compound  system  theory  remark  result
H/Ge(100)-(2×1) at one H per dimer atom  reaction MoOCl4 → MoOCl3* + Cl*, 1.28 nm² surface unit cell, gas-phase pressure of 10 Pa  transition-state theory on rev-vdW-DF2//r2SCAN+rVV10  this method missed its lab check on sticking probabilities; an electron probably moves on adsorption; the product can fall back, so it assumes a further step that takes 1 s; the saddle may be that of another motion; with estimated vibrations  log10 of the net rate per site in s⁻¹, ignoring competing reactions (150 °C) -13.2; log10 of the net rate per site in s⁻¹, ignoring competing reactions (250 °C) -13.1; log10 of the net rate per site in s⁻¹, ignoring competing reactions (350 °C) -13.1; log10 of the net rate per site in s⁻¹, ignoring competing reactions (450 °C) -13.1
wurtzite CoO(0001) with 5.7 bridging OH per nm² (a model of cobalt's native oxide)  reaction O-H* + HfCl4 → O-HfCl3* + HCl at a full inhibitor layer of (dimethylamino)trimethylsilane (bound by SiMe3(NMe2) + H* → SiC3H9* + C2H7N; 2.8 per nm²), 1.40 nm² cell, gas at 10 Pa  transition-state theory on rev-vdW-DF2//r2SCAN+rVV10  not checked against measurements; from a constrained structure, not a true saddle; other bonds change too; the inhibitors move aside, over an unknown barrier; the top may be a constrained point on the way into the layer; this method nearly closes the oxide's gap; with estimated vibrations  log10 of the net rate per site in s⁻¹, ignoring competing reactions (150 °C) -18.4; log10 of the net rate per site in s⁻¹, ignoring competing reactions (250 °C) -15.3; log10 of the net rate per site in s⁻¹, ignoring competing reactions (350 °C) -13.2
Cu(100) (clean surface)  reaction Ru(tmm)(CO)3 → Ru(tmm)(CO)2* + CO* (Ru(tmm)(CO)3 = tricarbonyl(trimethylenemethane)ruthenium) at a full inhibitor layer of (dimethylamino)trimethylsilane (bound by SiMe3(NMe2) → SiC5H14N* + ½ H2; 2.0 per nm²), 1.01 nm² surface unit cell, gas-phase pressure of 10 Pa  transition-state theory on rev-vdW-DF2//r2SCAN+rVV10  not checked against measurements; the product can fall back, so it assumes a further step that takes 1 s; with estimated vibrations  log10 of the net rate per site in s⁻¹, ignoring competing reactions (150 °C) -22.6; log10 of the net rate per site in s⁻¹, ignoring competing reactions (250 °C) -20.7; log10 of the net rate per site in s⁻¹, ignoring competing reactions (350 °C) -19.5
bare Ru(0001)  reaction C5H9O2* + H2O → tBuCOOH + OH* at a full inhibitor layer of pivalic acid (bound by tBuCOOH → C5H9O2* + ½ H2; 3.8 per nm²), 1.57 nm² cell, gas at 10 Pa  transition-state theory on rev-vdW-DF2//r2SCAN+rVV10  r2SCAN+rVV10 missed its lab check on layers' densities and losses; the loss may only thin the layer; with estimated vibrations  log10 of the net rate per site in s⁻¹, ignoring competing reactions (150 °C) -2.2; log10 of the net rate per site in s⁻¹, ignoring competing reactions (250 °C) -0.5; log10 of the net rate per site in s⁻¹, ignoring competing reactions (350 °C) 0.5; log10 of the net rate per site in s⁻¹, ignoring competing reactions (450 °C) 0.9
bare W(110)  reaction WCl5 → WCl4* + Cl* at a full inhibitor layer of aniline (bound by aniline → C6H6N* + ½ H2; 2.7 per nm²), less one molecule per cell,, 1.48 nm² cell, gas at 10 Pa  transition-state theory on r2SCAN+rVV10  not checked against measurements; an upper limit; with estimated vibrations  log10 of the net rate per site in s⁻¹, ignoring competing reactions (250 °C) 4.1; log10 of the net rate per site in s⁻¹, ignoring competing reactions (400 °C) 4.0; log10 of the net rate per site in s⁻¹, ignoring competing reactions (550 °C) 4.0
amorphous MoO3 with 4.1 OH per nm² (a model of molybdenum's native oxide), carrying the product of Ru(cymene)(chd) → Ru(cymene)* + chd  reaction Ru(cymene)* + H2 → RuH(cymene)* + H* (with that H on an atom that held the fragment), 1.46 nm² cell, gas at 10 Pa  transition-state theory on HSE06-D3(BJ)//r2SCAN+rVV10  not checked against measurements; a lower path may exist; from a constrained structure, not a true saddle; includes a rearrangement of the surface; one patch of a glass that a learned potential made; the precursor's own reaction is doubtful; the product can fall back, so it assumes a further step that takes 1 s; with estimated vibrations  log10 of the net rate per site in s⁻¹, ignoring competing reactions (150 °C) -0.3; log10 of the net rate per site in s⁻¹, ignoring competing reactions (250 °C) -2.2; log10 of the net rate per site in s⁻¹, ignoring competing reactions (350 °C) -3.5; log10 of the net rate per site in s⁻¹, ignoring competing reactions (450 °C) -4.4
bare TiN(100)  reaction [C5H7N2]* + Ru(tmm)(CO)3 → [C5H7N2]Ru(tmm)(CO)2* + CO (Ru(tmm)(CO)3 = tricarbonyl(trimethylenemethane)ruthenium) at a full inhibitor layer of 1,3-dimethylimidazol-2-ylidene (bound by IMe → C5H7N2* + ½ H2; 3.4 per nm²), 1.78 nm² cell, gas at 10 Pa  transition-state theory on optB88-vdW//r2SCAN+rVV10  not checked against measurements; from a constrained structure, not a true saddle; its electronic state is in doubt; the final products' energy is unknown; with estimated vibrations  log10 of the net rate per site in s⁻¹, ignoring competing reactions (150 °C) -41.0; log10 of the net rate per site in s⁻¹, ignoring competing reactions (250 °C) -33.6; log10 of the net rate per site in s⁻¹, ignoring competing reactions (350 °C) -28.6
amorphous HfO2 with 6.7 F per nm²  reaction Ru(tmm)(CO)3 → Ru(tmm)(CO)2* + CO (Ru(tmm)(CO)3 = tricarbonyl(trimethylenemethane)ruthenium) at a full inhibitor layer of aniline (bound by aniline → aniline*; 3.3 per nm²), 1.19 nm² cell, gas at 10 Pa  transition-state theory on ωB97M-V//r2SCAN+rVV10  not checked against measurements; from a constrained structure, not a true saddle; one patch of a glass that a learned potential made; the slab has a lower form; with estimated vibrations  log10 of the net rate per site in s⁻¹, ignoring competing reactions (150 °C) -21.3; log10 of the net rate per site in s⁻¹, ignoring competing reactions (250 °C) -17.4; log10 of the net rate per site in s⁻¹, ignoring competing reactions (350 °C) -14.7
amorphous Al2O3 with 7.2×10¹⁴ OH/cm²  reaction O-H* + Mo(NtBu)2(NMe2)2 → O-Mo(NtBu)2(NMe2)* + HNMe2 (Mo(NtBu)2(NMe2)2 = bis(tert-butylimido)bis(dimethylamido)molybdenum) at a full inhibitor layer of ethanol (bound by EtOH + OH* → C2H5O* + H2O; 5.4 per nm²), less one molecule per cell,, 1.11 nm² surface unit cell, gas-phase pressure of 10 Pa  transition-state theory on ωB97M-V//r2SCAN+rVV10  not checked against measurements; crowded by its periodic images; from a constrained structure, not a true saddle; one patch of a glass that a learned potential made; the slab has a lower form; the top may be a constrained point on the way into the layer; with estimated vibrations  log10 of the net rate per site in s⁻¹, ignoring competing reactions (150 °C) -20.3; log10 of the net rate per site in s⁻¹, ignoring competing reactions (250 °C) -17.5; log10 of the net rate per site in s⁻¹, ignoring competing reactions (350 °C) -15.6
amorphous Ta2O5 with 4.7 OH per nm², carrying the product of O-H* + Mo(NtBu)2(NMe2)2 → O-Mo(NtBu)2(NMe2)* + HNMe2  reaction Mo(NtBu)2(NMe2)* + H2 → MoH(NtBu)(NHtBu)(NMe2)*, 1.27 nm² cell, gas at 10 Pa  transition-state theory on ωB97M-V//r2SCAN+rVV10  not checked against measurements; one patch of a glass that a learned potential made; the product can fall back, so it assumes a further step that takes 1 s; the reference surface relaxed to a lower form; the slab has a lower form; with estimated vibrations  log10 of the net rate per site in s⁻¹, ignoring competing reactions (150 °C) -16.6; log10 of the net rate per site in s⁻¹, ignoring competing reactions (250 °C) -13.0; log10 of the net rate per site in s⁻¹, ignoring competing reactions (350 °C) -10.8; log10 of the net rate per site in s⁻¹, ignoring competing reactions (450 °C) -10.8
amorphous SiO2 with 4.1×10¹⁴ OH/cm²  reaction O-H* + TiI4 → O-TiI3* + HI at a full inhibitor layer of (dimethylamino)trimethylsilane (bound by SiMe3(NMe2) + H* → SiC3H9* + C2H7N; 2.8 per nm²), less one molecule per cell,, 1.45 nm² surface unit cell, gas-phase pressure of 10 Pa  transition-state theory on rev-vdW-DF2//r2SCAN+rVV10  not checked against measurements; one patch of a glass that a learned potential made; the slab has a lower form; with estimated vibrations  log10 of the net rate per site in s⁻¹, ignoring competing reactions (250 °C) -5.0; log10 of the net rate per site in s⁻¹, ignoring competing reactions (400 °C) -4.1; log10 of the net rate per site in s⁻¹, ignoring competing reactions (550 °C) -3.5
hydroxylated m-ZrO2(-111) surface (4.5 bridging OH/nm²)  reaction O-H* + MoO2Cl2 → O-MoO2Cl* + HCl at a full inhibitor layer of butanethiol (bound by BuSH + OH* → C4H9S* + H2O; 3.0 per nm²), 1.33 nm² surface unit cell, gas-phase pressure of 10 Pa  transition-state theory on rev-vdW-DF2//r2SCAN+rVV10  not checked against measurements; from a constrained structure, not a true saddle; the products lie above the transition state; the separated products may be too high; with estimated vibrations  log10 of the net rate per site in s⁻¹, ignoring competing reactions (250 °C) 2.2; log10 of the net rate per site in s⁻¹, ignoring competing reactions (550 °C) 2.5
Pt(111) (clean surface)  reaction Ru(EtCp)(dmpd) → C14H19Ru* + H* (by C-H scission; Ru(EtCp)(dmpd) = (2,4-dimethylpentadienyl)(ethylcyclopentadienyl)ruthenium), 1.07 nm² surface unit cell, gas-phase pressure of 10 Pa  transition-state theory on optB88-vdW//r2SCAN+rVV10  r2SCAN+rVV10 missed its lab check on sticking probabilities; a higher saddle may lie on the way; assumes that the H is carried off; crowded by its periodic images; its electronic state is in doubt; the adsorbed molecule has a nearly broken bond  log10 of the net rate per site in s⁻¹, ignoring competing reactions (150 °C) 3.7; log10 of the net rate per site in s⁻¹, ignoring competing reactions (250 °C) 4.1; log10 of the net rate per site in s⁻¹, ignoring competing reactions (350 °C) 4.1; log10 of the net rate per site in s⁻¹, ignoring competing reactions (450 °C) 4.1
amorphous Si3N4 with 4.3 NH2 and 4.3 NH per nm², carrying the product of N-H* + Ru(cymene)(chd) → N-Ru(cymene)(chd·H)*  reaction Ru(cymene)(chd·H)* + H2 → RuH(cymene)(chd·H)* + H* (with that H on an atom that held the fragment), 1.16 nm² cell, gas at 10 Pa  transition-state theory on ωB97M-V//r2SCAN+rVV10  not checked against measurements; a lower path may exist; its edge-sharing tetrahedra may be unusually reactive; one patch of a glass that a learned potential made; the product can fall back, so it assumes a further step that takes 1 s; the reference surface relaxed to a lower form; the slab has a lower form; the surface rearranged as it relaxed; with estimated vibrations  log10 of the net rate per site in s⁻¹, ignoring competing reactions (150 °C) -11.6; log10 of the net rate per site in s⁻¹, ignoring competing reactions (250 °C) -11.5; log10 of the net rate per site in s⁻¹, ignoring competing reactions (350 °C) -11.5; log10 of the net rate per site in s⁻¹, ignoring competing reactions (450 °C) -11.5
Si(110) surface with each topmost Si atom capped by one hydrogen atom  reaction Si-H* + HfCp(NMe2)3 → Si-Hf(NMe2)3* + CpH (HfCp(NMe2)3 = (cyclopentadienyl)tris(dimethylamido)hafnium), 1.25 nm² surface unit cell, gas-phase pressure of 10 Pa  transition-state theory on optB88-vdW//r2SCAN+rVV10  r2SCAN+rVV10 missed its lab check on sticking probabilities; with estimated vibrations  log10 of the net rate per site in s⁻¹, ignoring competing reactions (150 °C) -20.5; log10 of the net rate per site in s⁻¹, ignoring competing reactions (250 °C) -17.1; log10 of the net rate per site in s⁻¹, ignoring competing reactions (350 °C) -14.8; log10 of the net rate per site in s⁻¹, ignoring competing reactions (450 °C) -13.1
OH/H-terminated Si0.5Ge0.5(100) (Si-OH and Ge-H on every dimer, alternating from side to side along the row)  reaction O-[C3H9Si]* + Ru(EtCp)2 → O-Ru(EtCp)* + [C3H9Si]EtCp (Ru(EtCp)2 = bis(ethylcyclopentadienyl)ruthenium) at a full inhibitor layer of (dimethylamino)trimethylsilane (bound by SiMe3(NMe2) + H* → SiC3H9* + C2H7N; 3.3 per nm²), 1.22 nm² surface unit cell, gas-phase pressure of 10 Pa  transition-state theory on ωB97M-V//r2SCAN+rVV10  not checked against measurements; from a constrained structure, not a true saddle; one random arrangement of the alloy; the final products' energy is unknown; with estimated vibrations  log10 of the net rate per site in s⁻¹, ignoring competing reactions (150 °C) -76.7; log10 of the net rate per site in s⁻¹, ignoring competing reactions (250 °C) -62.2; log10 of the net rate per site in s⁻¹, ignoring competing reactions (350 °C) -52.3
Mo(110) (clean surface)  reaction C8H17S* + H2 → OctSH + H* at a full inhibitor layer of 1-octanethiol (bound by OctSH → C8H17S* + ½ H2; 5.9 per nm²), 1.54 nm² surface unit cell, gas-phase pressure of 10 Pa  transition-state theory on r2SCAN+rVV10  this method missed its lab check on layers' densities and losses; a higher saddle may lie on the way  log10 of the net rate per site in s⁻¹, ignoring competing reactions (150 °C) -26.6; log10 of the net rate per site in s⁻¹, ignoring competing reactions (250 °C) -17.5; log10 of the net rate per site in s⁻¹, ignoring competing reactions (350 °C) -12.4; log10 of the net rate per site in s⁻¹, ignoring competing reactions (450 °C) -9.3
bare cubic TaN(100), distorted  reaction Hf(NMe2)4 → Hf(NMe2)3* + NMe2* (Hf(NMe2)4 = tetrakis(dimethylamido)hafnium) at a full inhibitor layer of ethanol (bound by EtOH → C2H5O* + ½ H2; 7.8 per nm²), less one molecule per cell,, 1.54 nm² surface unit cell, gas-phase pressure of 10 Pa  transition-state theory on r2SCAN+rVV10  not checked against measurements; a structure isn't fully relaxed; from a constrained structure, not a true saddle; its electronic state is in doubt; the final products' energy is unknown; the ideal slab's distortion is peculiar to this cell; the inhibitors move aside, over an unknown barrier; with estimated vibrations  log10 of the net rate per site in s⁻¹, ignoring competing reactions (150 °C) -45.2; log10 of the net rate per site in s⁻¹, ignoring competing reactions (250 °C) -37.9; log10 of the net rate per site in s⁻¹, ignoring competing reactions (350 °C) -32.9
bare CoSi2(111), ending in a Si-Co-Si trilayer  reaction Hf(NMe2)4 → C8H23HfN4* + H* (by C-H scission; Hf(NMe2)4 = tetrakis(dimethylamido)hafnium) at a full inhibitor layer of butanethiol (bound by BuSH → C4H9S* + H*; 3.6 per nm²), less one molecule per cell,, 1.10 nm² cell, gas at 10 Pa  transition-state theory on optB88-vdW//r2SCAN+rVV10  not checked against measurements; assumes that the H is carried off; other bonds change too; with estimated vibrations  log10 of the net rate per site in s⁻¹, ignoring competing reactions (150 °C) -11.8; log10 of the net rate per site in s⁻¹, ignoring competing reactions (250 °C) -10.9; log10 of the net rate per site in s⁻¹, ignoring competing reactions (350 °C) -10.5